O vacancy in amorphous In–Ga–O with a cation ratio In:Ga of 2:1, 180-atom sample no. 4 by HSE06 (relaxed in HSE06) (remark: a learned potential made the glass; not checked against measurements; the RPA puts such levels lower in energy) -> +2/0 transition level depth below the conduction band edge, from the global-minimum site of each charge state -0.58 eV
near-interfacial (V_O + H) defect in the a-Al2O3/bixbyite In2O3(001) heterostructure, 7.3 Å into the bixbyite In2O3 from interface 1 by HSE06 (remark: one site in one model; the passivant doesn't stay bonded at the defect; its depth differs with its charge; not checked against measurements) -> E_bind referenced to a free H atom (Fermi energy at the VBM of bixbyite-phase In2O3, positive if favorable) 5.04 eV, binding energy with respect to free atomic hydrogen for a mid-gap Fermi level in bixbyite-type In2O3 (positive means favourable) 3.74 eV
the third transition state in the aqueous cleavage of the Si-Ge bond of SiH(GeH3)F-GeH3 (a cluster model of SiGe) by OH⁻, 3 further explicit waters, etchant at 1 mol/L, associative path; at this point: H transfer by B3LYP-D4/C-PCM -> interatomic distance r(Si-Ge) for the bond to the departing group 4.138 Å, magnitude of the imaginary vibrational frequency 1171 cm-1
wurtzite AlN with Ca on 25% of the cation sites and Ge on 25% of the cation sites, stress-free, one quasi-random Al24Ca12Ge12N48 cell by HSE06 -> piezoelectrically stiffened longitudinal sound velocity along the c axis 8.44 km s⁻¹
clean monoclinic ZrO2(-111) slab, N atom (in C6H18HfN3; bonded to 2 C and Hf, and to Zr of the surface; one of 2 alike) of the adsorbed product of the step Hf(NMe2)4 → Hf(NMe2)3* + NMe2*, coverage 0.75 per nm² by r2SCAN ΔSCF on r2SCAN+rVV10 geometries (remark: its lab check passed, but had no case like this; the product may have lower forms) -> N 1s XPS peak position on a binding-energy scale zeroed at the adsorbate-free surface's vacuum level and calibrated with one measured line 403.01 eV
free-standing wurtzite (P6_3mc) GaN(11-20) slab with 10 cation layers, with 1 HF taken up on each face per 29 Å² cell by r2SCAN+rVV10 (remark: not checked against measurements) -> relative polar displacement (film center/bulk, along P_bulk) 100 %, mid-film cation–anion polar displacement (in-plane magnitude) 0.640 Å, magnitude of the relative cation–anion displacement along the surface normal in the middle of the slab 0.000 Å
H_O in a-GaZnO (Ga:Zn = 5:1) by DD-PBE0 (remark: a learned potential made the glass; not checked against measurements) -> σ of ε(+1/-1) over sites 0.27 eV, standard deviation over sites of the transition level ε(+1/-1), including any exothermic hop at each charge 0.22 eV
COOH adsorbed on N/Ti-terminated TiN(100) by RPBE//rev-vdW-DF2 (remark: the same calculation in rev-vdW-DF2 missed its lab check) -> formation energy taking H2O(g), CH4(g) and H2(g) as reference states 2.07 eV
Li and Ti co-doped wurtzite GaN (4.17% and 8.33% of cation sites, respectively), stress-free, one quasi-random Ga42Ti4Li2N48 cell by HSE06 (remark: not checked against measurements) -> cell length a 3.196 Å, c-axis lattice parameter 5.173 Å
amorphous mixed oxide of indium, gallium and zinc in the atomic proportions 5:1:3, O atom (bonded to 1 In, 1 Ga and 1 Zn; 1.89 Å from the defect) at an O vacancy holding two H (charge +2; as one H on metal and a hydroxyl; the missing O was bonded to 3 In and 1 Ga; nearest metals Ga at 1.8 Å, In at 2.3 Å, In at 2.3 Å, In at 2.3 Å and In at 3.5 Å) by r2SCAN (remark: such values missed their lab check; a learned potential made the glass) -> NQCC C_Q for ¹⁷O 4.72 MHz, asymmetry parameter η of the electric field gradient tensor 0.14
amorphous mixed oxide of indium, gallium and zinc in the atomic proportions 2:1:1, O atom (bonded to 2 In and 1 Ga; 2.55 Å from the defect) at interstitial H (charge -1; as H on metal; nearest metals Zn at 1.7 Å, In at 2.0 Å, Ga at 2.7 Å, In at 3.2 Å and In at 3.3 Å) by r2SCAN (remark: not checked against measurements; a learned potential made the glass; usually not the lowest form at this charge; without the cell's charged background, about 0.2 eV higher per unit of positive charge; with the core hole its sign may differ) -> initial-state O 1s core-level shift (CLS) from the mean O binding energy in the defect-free film -0.30 eV, change in the atom's initial-state O 1s binding energy on introducing the defect -0.08 eV
Σ75 (7-51)[11-2] symmetric tilt grain boundary in diamond-cubic Si by PBEsol (remark: not checked against measurements) -> work of separation of the interface 2.80 J m⁻²
SiOₓ glass (x = 1.5, simulated as Si44O66), reaction Si-O + HF → Si-F + H-O of one molecule with one Si-O bond, at one 1.63 Å bond picked as typical, with the attacked Si bonded to 3 O and 1 Si, and the leaving O to 2 Si at an angle of 146° to the bond by transition-state theory on r2SCAN+rVV10 (remark: not checked against measurements; the glass is a bond-switching model; no tunnelling or back reaction) -> log10(A/s⁻¹) at 25 °C (ZPE term included in A) 12.2, intrinsic rate constant at 400 °C with the molecule in place at the bond (log10 of the value in s⁻¹) 0.7, log10 per-bond rate (s⁻¹, equilibrated with 1 bar of gas, 400 °C) -2.8, log10(A/s⁻¹) at 400 °C (ZPE term included in A) 11.7, intrinsic rate constant at 900 °C with the molecule in place at the bond (log10 of the value in s⁻¹) 5.2, log10 per-bond rate (s⁻¹, equilibrated with 1 bar of gas, 900 °C) 0.7
CCN adsorbed on Ru(10-15) by rev-vdW-DF2 (remark: this method missed its lab check) -> formation energy taking CH4(g), NH3(g) and H2(g) as reference states 2.57 eV
gas-phase reaction V(NtBu)(OiPr)3 → V(NtBu)H(OiPr)2 + Me2CO by transition-state theory on ωB97M(2)//PBE0-D3(BJ) (remark: not checked against measurements; the saddle lies below the separated products) -> log10 k_uni (s⁻¹) in the high-pressure limit at 200 °C -5.7, log10 k_uni (s⁻¹) in the high-pressure limit at 300 °C -2.3, log10 k_uni (s⁻¹) in the high-pressure limit at 400 °C 0.2
MoCp(CO)2(NO) adsorbed on Mo(321) by rev-vdW-DF2 -> ΔE_ZPE upon adsorption -0.11 eV, q_Bader(ads) -3.33 e, work function change upon adsorption at one adsorbate per 1.67 nm² -0.42 eV, highest-frequency harmonic mode of the adsorbate 3159 cm-1
α-Al2O3 [R-3c], interstitial P, with the pure elements as reservoirs by HSE06 (remark: a lower state may be missing; not converged with the cell's size; an unsure finite-size correction; not checked against measurements) -> energy of formation for net charge +5 with the electron chemical potential at the VBM -8.51 eV
one W atom on free-standing graphene with a four-atom hole (one C and its three neighbours), where it lands by r2SCAN+rVV10 -> atoms-in-molecules (AIM) charge on W 1.56 e, W magnetic moment (Hirshfeld) 1.54 Bohr magnetons, N↑ − N↓ 1 Bohr magnetons, nearest-neighbour W–C distance 2.06 Å
one added water molecule (whole or as two hydroxyls) in amorphous In-Ga oxide (In:Ga = 1:2), at a site beside a void where it rests at charge 0 as two hydroxyls, with O bonded to Ga at 1.84 Å, Ga at 1.94 Å, and O bonded to Ga at 1.93 Å, Ga at 2.01 Å, Fermi level at the conduction band minimum, against water vapour by HSE06 (relaxed in HSE06) (remark: a learned potential made the glass; not checked against measurements, and a related check on crystals missed; without dispersion; one site in one model) -> charged-state formation energy (q = 0) -1.09 eV
LiTaO3 [#161], LiNbO3-type structure, in uniaxial strain normal to (11-20), lateral lattice held by PBEsol -> true stress σ at a tensile strain of 15% 11.8 GPa, true stress σ at a tensile strain of 18% 11.2 GPa
gaseous ZrCl4, name: zirconium tetrachloride by r2SCAN-D4//ωB97X-D3(BJ) -> vertical IE 11.17 eV
water-induced Si–Si bond scission in the Si(SiH3)2(OH)-SiH3 cluster model of silicon in aqueous solution, 2 further explicit waters, in pure water, an alternative to the lowest path found, associative path by LC-ωPBE-D3(BJ)/SMD//B3LYP-D4 (remark: this method missed its lab check) -> Gibbs energy of activation at 25 °C taken as the largest increase from the reactants or any preceding minimum 135.7 kJ mol⁻¹
elementary step SiHCl3* + * → SiHCl2* + Cl* on C54-TiSi2(111) with Si termination by harmonic transition-state theory on r2SCAN+rVV10//rev-vdW-DF2 (remark: the same calculation in rev-vdW-DF2 missed its lab check on barriers; an adsorbed state has a lower form, perhaps behind a barrier; a pose with a barely broken bond is lower; a lower path, on which other bonds change too, may exist) -> log10 of the forward rate constant in s⁻¹ at 200 °C 4.6, log10 of the forward rate constant in s⁻¹ at 300 °C 5.9, log10 of the forward rate constant in s⁻¹ at 400 °C 6.8
wet-etch step in which HF2⁻(aq) breaks the Si-Si bond of Si(GeH3)2(OH)-SiH3 (cluster model of SiGe), 3 further explicit waters, etchant at 1 mol/L, associative path by B3LYP-D4/C-PCM (remark: this method missed its lab check) -> Gibbs free energy rise ΔG (25 °C, between the two barrier-defining points of ωB97M-V) 100.1 kJ mol⁻¹
Σ7 (111) twist grain boundary in fcc Al by PBEsol (remark: the same calculation in r2SCAN missed its lab check) -> interfacial energy of the grain boundary 0.252 J m⁻²
ionizing electron–IrCl3(OH) collision producing IrCl3 + OH⁺ + 2e in the gas phase by CCSD(T)//ωB97X-D3(BJ) (remark: not checked against measurements) -> thermodynamic energy threshold E_thr at 0 K 15.41 eV
amorphous mixed oxide of indium, gallium and zinc in the atomic proportions 1:4:1, O atom (bonded to 1 In, 2 Ga and 1 Zn at 2.00 to 2.25 Å), defect-free, quenched sample 2 by r2SCAN with semicore states (remark: such values missed their lab check; a learned potential made the glass) -> NQCC C_Q for ¹⁷O -4.18 MHz
the gas-phase dissociative electron attachment e⁻ + RuF(OH) → Ru(OH)⁻ + F by r2SCAN-D4//ωB97X-D3(BJ) (remark: not checked against measurements; a ground state's spin is unsure) -> thermodynamic energy threshold E_thr at 0 K 4.26 eV
wurtzite ZnO [P63mc], C on O's site, charge 0, spin 1, about C1 symmetry, nucleus: O with 4 Zn at 1.98 to 2.01 Å, 3.15 Å from the atom with the most spin by HSE06 -> smallest-magnitude principal value of the ¹⁷O hyperfine tensor -8.46 MHz, ¹⁷O principal hyperfine coupling constant (middle by magnitude) -8.64 MHz, ¹⁷O A-tensor eigenvalue of largest magnitude -20.5 MHz, A_iso^core(¹⁷O) 3.25 MHz
gas-phase reaction Hf(CH3O)3Cp + HOSiH2OSiH2OH → Hf(OSiH2OSiH2OH)(CH3O)2Cp + CH3OH, second reactant: a molecular model of a pair of neighbouring silanols; surface modeled: silica by PBE0-D3(BJ)//ωB97X-D3(BJ) (remark: not checked against measurements; the new group bends back onto the metal, which a surface may not allow) -> enthalpy change from reactants to products at 298 K -41.9 kJ mol⁻¹
one H2 molecule on free-standing monolayer h-BN with a single B vacancy by r2SCAN+rVV10 (remark: r2SCAN+rVV10 missed its lab check on the few such cases measured; the molecule can also react with the sheet) -> physisorption energy (negative if bound) -0.057 eV
an N dangling bond (backed by three Si) near the interface of Si3N4 on Si(111), 5.2 Å into the amorphous Si3N4 from interface 1, total charge 0, reaction: N• + H2 → N-H + H by RPBE (remark: one path at one site in one model; not checked against measurements) -> energy of the transition state relative to the neutral passivated site alone and a free H atom 0.35 eV, energy of the final state relative to the neutral passivated site alone and a free H atom 0.35 eV